With LAK, we obtain for the (100) tetragonal Li$_2$CN$_2$ surface (No. 139) (3.7 Å slab) (remark: doubtful: it includes the strain energy of another functional's geometry) a specific surface energy of 0.46 J m-2.